Simulation summary

| formula | symmetry | functional | B_0 [GPa] |
|---|---|---|---|
| hafnium chromium boride (Hf8CrB18) | No. 166 | r2SCAN meta-GGA | 247 |
| manganese selenide (Mn7Se8) | No. 115 | r2SCAN meta-GGA | 17 |
| mercury manganese uranium oxide (HgMn2UO6) | No. 146 | r2SCAN+U+rVV10 | 122 |
| Ni3ZnAs2 | P6/mmm | r2SCAN meta-GGA | 140 |
| Mg2P2O6·10H2O | P-1 | r2SCAN+rVV10 | 44 |
| Ba2Hf7O16 | R-3 | r2SCAN meta-GGA | 197 |
| manganese aluminum boride (MnAl8B18) | No. 166 | r2SCAN meta-GGA | 191 |
| iridium tungsten oxide (Ir3WO8) | No. 71 | r2SCAN meta-GGA | 285 |